First-principles data

HSE06-D3(BJ)//r2SCAN+rVV10 with a ωB97M-V cluster correction predicts that the etch step (*O)2GeF2 + HF(g) → (*O)GeF3 + *OH (HF breaking the Ge-O back bond; once the site has reacted with 1 HF; Ge in place of the reacting Si atom) on α-cristobalite SiO2(101) at a single-silanol coverage of 4.9 groups/nm² (1.63 nm² supercell) (remark: r2SCAN+rVV10 missed its lab check on barriers) has an activation barrier (from the adsorbed state) of 0.95 eV, a transition-state energy (relative to the separated reactants) of 0.35 eV and a reverse barrier of 0.57 eV.
r2SCAN+rVV10//rev-vdW-DF2 predicts that the reaction Ni(iPr-amd)2(g) + 2 SiH4(g) → NiSi2(s) + 2 CH3CH(CH3)NCHCH3(g) + 2/3 CH3CHCH2(g) + 2 CH3CN(g) + 5 H2(g) (iPr-amd: N,N'-diisopropylacetamidinate) (remark: this method missed its lab check, putting depositions too far uphill) has an electronic reaction energy of 1.76 eV, a reaction free energy with each gas at 1 bar (200 °C) of -3.66 eV, a reaction free energy with each gas at 1 bar (300 °C) of -4.64 eV and a reaction free energy with each gas at 1 bar (400 °C) of -5.62 eV.
HSE06 hybrid DFT predicts that interstitial H in amorphous In-Ga-Zn oxide (In:Ga:Zn = 3:2:1) (mean over sites) (remark: a learned potential made the glass; not checked against measurements; only 14 of 32 sites gave a value; in r2SCAN it would probably ionise first at some sites; a larger cell would probably lower r2SCAN's barrier at some sites) has a lowest single-hop barrier (charge -1, from H on metal to a hydroxyl) of 0.93 eV.
LAK on r2SCAN geometries predicts that Zn-substituted GaN (P63mc, Ga-site dopant fraction 6.25%, dopant concentration 2.7×10²¹ cm⁻³) (periodic dopants in the neutral charge state, lattice vectors of the r2SCAN-relaxed undoped host, spin-orbit effects omitted) (remark: not checked against measurements) has a shift of the valence band edge on doping (aligned at the host's cores) of 0.270 eV, a spectral weight kept by the valence band edge of 65 %, a share of the valence band edge on Zn of 10 %, a spin splitting of the valence band edge (minority minus majority) of 0.176 eV, a shift of the conduction band edge on doping (aligned at the host's cores) of 0.116 eV and a spectral weight kept by the conduction band edge of 99 %.
r2SCAN meta-GGA predicts that an unsupported (0001) film with a thickness of 1.75 nm, made of molybdenum monophosphide [P-6m2] (11-atomic-layer slab, Mo termination on both surfaces, ordered O overlayer adsorbed on the upper one at a coverage of 5.5 atoms/nm²) (remark: not checked against measurements) has an adsorption energy per O atom (against ½ O2, negative if bound, without zero-point energy) of -4.29 eV.
DFT (PBEsol) predicts that the Σ3 (22-1)/(001)[1-10] asymmetric tilt grain boundary in rock-salt ZrN (remark: not checked against measurements; a lower structure may exist) has a grain boundary energy of 2.087 J/m².
RPBE-D3(0) on r2SCAN+rVV10 geometries predicts that one H2 molecule on free-standing monolayer 1H-WSe2 with two Se vacancies, one in each face and as close as they can be (remark: r2SCAN+rVV10 missed its lab check on the few such cases measured; one such state, which may not be the lowest) has an energy relative to the free gas (dissociated and chemisorbed) of -0.26 eV.
rev-vdW-DF2 gives WOF2 adsorbed on the W(110) surface a shortest bond from adsorbate W to surface W of 2.55 Å, a shortest bond from adsorbate F to surface W of 2.10 Å, a shortest bond from adsorbate O to surface W of 1.97 Å, a longest W-F bond length within the adsorbate of 2.12 Å and a W-O bond length within the adsorbate of 1.86 Å.
HSE06-D3(BJ)//r2SCAN+rVV10 with a ωB97M-V cluster correction gives the reaction Si2H6(g) → SiH3* + SiH3* (dissociative adsorption; SiH3 goes to the Ge atom and SiH3 to the Si atom) at two bonded surface atoms (bare Si and bare Ge) on otherwise hydrogen-covered silicon (110) surface (surface cell area 1.25 nm²) (remark: r2SCAN+rVV10 missed its lab check on barriers) an activation barrier (from the adsorbed state) of 0.70 eV, a transition-state energy (relative to the separated reactants) of 0.16 eV, a reverse barrier of 2.59 eV and an overall barrier (largest rise from any state to a later one) of 0.70 eV.
r2SCAN-D4//ωB97X-D3(BJ) gives the gas-phase dissociative ionization e⁻ + P(NMe2)2 → P(NMe2)⁺ + NMe2 + 2 e⁻ (remark: not checked against measurements) a thermochemical threshold energy at 0 K of 9.45 eV.
ωB97M-V//r2SCAN+rVV10 predicts that HNMe2 adsorbed on Si(100)-(2×1), with one NH2 and one H on each dimer, and every NH2 on the same side of the row (adsorbed as the whole molecule, 0.85 per square nanometre) (remark: not checked against measurements) has an adsorption energy (negative if bound) of -0.48 eV.
ωB97X-D3(BJ) predicts that gaseous SiCl3(NEt2) (name: trichloro(diethylamino)silane) has a shortest Si-Cl distance (center to ligand) of 2.031 Å, a longest Si-Cl distance (center to ligand) of 2.044 Å, a Si-N distance of 1.679 Å, a smallest Cl-Si-Cl angle of 105 degrees, a largest Cl-Si-Cl angle of 109 degrees and a smallest Cl-Si-N angle of 110 degrees.
HSE06 (partly with r2SCAN force constants) + T-matrix and Boltzmann transport gives a N substitutional in diamond (carbon) (defects of charge -1 at 1×10²⁰ cm⁻³, 300 K, single-mode relaxation time approximation, no scattering by free electrons or holes) (remark: the same calculation in r2SCAN missed its lab check on dopants that give free carriers; from a small supercell, whose images affect the defect strongly) a phonon frequency (below which 50% of the heat is carried) of 6.7 THz and a phonon mean free path (below which 50% of the heat is carried) of 1400 nm.
HSE06 on r2SCAN geometries predicts that the recoil ejection of NH from the surface of β-Si3N4(0001) with 6.0 NH2 and 6.0 NH per nm² (kick along the outward normal to the group NH as a whole, which has 2 N-Si bonds to the surface and whose N lies 2.35 Å below the highest atom, 1.50 nm² cell at 0 K) (remark: not checked against measurements) has a frozen-atom removal energy (to take neutral NH far away with every atom frozen) of 7.38 eV.
rev-vdW-DF2 gives substitutional P on one Al site 5.8 Å below the Al-terminated RuAl(100) surface (remark: this method missed its lab check on pure metals) a substitution energy (P taken from gaseous PH3 minus 3/2 H2, Al returned to solid Al) of -0.43 eV.
a mean-field microkinetic model on rev-vdW-DF2 (worse than guessing on published processes) predicts that thermal ALD of NiAl on Al/Ni-terminated NiAl(110) from Ni(EtCp)2, then AlH(CH3)2 (doses: 10 Pa for 2 s then 100 Pa for 10 s, with 5 s purges) (remark: this model missed its lab check; growth from the precursor alone may be false; the model has no sink for the precursor's carbon, so any that stays limits growth; saturation is unsure, as dense layers rebuild the surface; no growth of NiAl, with solid C favoured; that may be false, as this functional puts deposition too far uphill; not yet steady) has a net Al growth per cycle (200 °C) of 0.062 atoms/nm² and a net Ni growth per cycle (200 °C) of 0.00 atoms/nm².
transition-state theory on optB88-vdW//r2SCAN+rVV10 predicts that bis(ethylcyclopentadienyl)ruthenium adsorbed on a full inhibitor layer of butylphosphonic acid (bound by BuPO3H2 + OH* → PC4H10O3* + H2O; 5.6 per nm²) on Cu2O(100) with 5.6 bridging OH per nm² (a model of copper's native oxide) (1.43 nm² cell, gas at 10 Pa) (remark: not checked against measurements; crowded by its periodic images; with estimated vibrations) has a log10 of the equilibrium fractional coverage by the intact molecule, ignoring reactions (250 °C) of -8.5.
HSE06 hybrid DFT gives interstitial O in non-crystalline In-Ga oxide of metal ratio In:Ga = 1:5 (at a site where it rests at charge 0 as a peroxide ion, with O bonded to Ga at 1.88 Å, Ga at 1.96 Å, and O bonded to Ga at 1.87 Å, Fermi level at the conduction band minimum, against ½O2) (remark: a learned potential made the glass; not checked against measurements, and a related check on crystals missed; a single hole may be bound too weakly; one site in one model) a formation energy (charge -1) of 0.43 eV.
DFT (PBEsol) gives interstitial H in a stack of monoclinic ZrO2(010) sandwiched between TiN(001) electrodes (d = 1.9 Å from the electrode's outermost plane, interface 1, 9.2×10¹³ cm^-2) (remark: one site in one model; the defect moves or rebonds away from this site) a number of Bader electrons that the electrode gains from the defect of -0.30 and a Bader charge of the H atom of -0.62 e.
transition-state theory on r2SCAN+rVV10 gives the reaction Ti-O + H2 → Ti-H + H-O of one molecule with one Ti-O bond in a-TiO2 (a single typical 1.92 Å bond between the attacked Ti (bound to 6 O) and the leaving O (bound to 3 Ti, angles to the bond 97° and 155°)) (remark: not checked against measurements; a learned potential made the glass; other bonds change too; the search is unsure in glasses with a metal; reducing the cations instead may be far more favourable; the attacked bond doesn't fully break; no tunnelling or back reaction) a log10 of the rate constant in s⁻¹ (once the molecule is beside the bond, 400 °C) of 2.1, a log10 of the rate per bond in s⁻¹ (in equilibrium with the gas at 1 bar, 400 °C) of -10.2, a log10 of the rate constant in s⁻¹ (once the molecule is beside the bond, 900 °C) of 6.6 and a log10 of the rate per bond in s⁻¹ (in equilibrium with the gas at 1 bar, 900 °C) of -3.1.
PBE0-D3(BJ)/SMD//B3LYP-D4 predicts that the aqueous reaction SiF3(GeH3) + H2O2 → SiF3(OGeH3) + H2O (undissociated molecules at 1 mol/L in pure water, no explicit solvent) (remark: checked against only a few measurements) has a Gibbs energy of reaction at 25 °C of -449.4 kJ/mol.
HSE06 hybrid DFT predicts that a Si dangling bond (backed by three Si, a centre of the Pb family) near the interface of SiO2 on a Si(001) substrate (model #3) (0.9 angstroms inside the silicon from interface 1) (remark: one site in one model; one charge is only metastable; this method failed its lab check) has a transition level above valence band of Si (+1/0) of -0.01 eV.
transition-state theory on optB88-vdW//r2SCAN+rVV10 predicts that butylphosphonic acid adsorbed on AlN(0001), with NH2 on three in four of the top Al atoms and NH3 on the rest (1.00 nm² cell) (remark: not checked against measurements; the polar slab has an unscreened field) has a Arrhenius activation energy of molecular desorption (250 °C) of 0.99 eV, a log10 of the rate constant of molecular desorption in s⁻¹ (150 °C) of 8.2, a log10 of the rate constant of molecular desorption in s⁻¹ (250 °C) of 10.5, a log10 of the rate constant of molecular desorption in s⁻¹ (350 °C) of 12.0 and a log10 of the rate constant of molecular desorption in s⁻¹ (450 °C) of 13.1.
PBE0-D3(BJ)/SMD//B3LYP-D4 with no outer waters predicts that the aqueous equilibrium [TaF2(OH)3(H2O)] + HF ⇌ [TaF3(OH)2(H2O)] + H2O (remark: not checked against measurements, and ωB97M-V/SMD's mean absolute error on binding constants is 8.1 log units) has a log10 of the equilibrium constant at 25 °C of 5.8.
DFT (PBEsol) predicts that antisite mixing between the sublattices of OsAl [Pm-3m] (long-range order parameter S = 0.00, with 1 fully ordered and 0 fully disordered) (remark: the lattice partly rebuilt itself on relaxing; a cell changed shape, which a film might not allow) has a shortest distance from Al to the nearest Al of 2.50 Å, a shortest distance from Al to the nearest Os of 2.34 Å and a shortest distance from Os to the nearest Os of 2.44 Å.
harmonic transition-state theory on r2SCAN+rVV10//rev-vdW-DF2 predicts that the reaction Mo(C6H6)2* + O* → Mo(cyclo[CCHCHCHCHCH])(C6H6)* + OH* on Mo(110) precovered with 4.6 O per nm² (1.75 nm² surface supercell) (remark: the same calculation in rev-vdW-DF2 missed its lab check on clean surfaces' barriers; may be too fast, as any rise to the separated fragments isn't counted) has a log10 of the forward rate constant in s⁻¹ (200 °C, per site at unit coverages) of -3.3, a log10 of the forward rate constant in s⁻¹ (300 °C, per site at unit coverages) of -0.5 and a log10 of the forward rate constant in s⁻¹ (400 °C, per site at unit coverages) of 1.5.
optB88-vdW//rev-vdW-DF2 gives the reaction Cu(hfac)* + O* → Cu* + CF3C(O)2CHC(CF3)O* on Cu(111) (hfac: hexafluoroacetylacetonate) (remark: this method puts whole depositions too far uphill) a reaction energy (each species adsorbed separately) of 0.50 eV.
ωB97X-D3(BJ) predicts that gaseous GeMe3(OPh)⁻ (doublet, anion of: trimethyl(phenoxy)germane) (remark: the ion is at best metastable) has a highest Hirshfeld spin population on one methyl ligand of 0.16 and a Hirshfeld spin population on the phenoxo ligand of 0.17.
ωB97M-V//ωB97X-D3(BJ) predicts that the gas-phase DI channel e⁻ + CFBrI → 2e⁻ + CFI⁺ + Br (remark: not checked against measurements) has a thermochemical threshold energy at 0 K of 11.29 eV.
LAK on r2SCAN geometries gives a Zn atom (bonded to 4 O; 3.75 Å from the defect) at an O vacancy holding one H (charge +1; as H on metal; the missing O was bonded to 2 Ga and 1 Zn; nearest metals Ga at 1.8 Å, Zn at 2.0 Å, Ga at 2.8 Å, In at 2.9 Å and In at 3.4 Å) in amorphous InGaZnO4 (remark: such values missed their lab check; a learned potential made the glass; includes a lasting rearrangement of the glass) a quadrupole coupling C_Q of ⁶⁷Zn of 17.6 MHz.
HSE06 on r2SCAN geometries gives an In atom (bonded to 5 O at 2.07 to 2.20 Å) in amorphous InGaZnO_x (In/Ga/Zn molar ratio 4/2/3) (defect-free quenched configuration #6) (remark: such values missed their lab check, which had only other elements; a learned potential made the glass) a quadrupole coupling C_Q of ¹¹⁵In of 260 MHz.
ωB97M-V//ωB97X-D3(BJ) predicts that the electron-induced dipolar dissociation of gaseous SeO(OH) into SeO⁺ and OH⁻ (remark: not checked against measurements) has a thermochemical threshold energy at 0 K of 10.86 eV.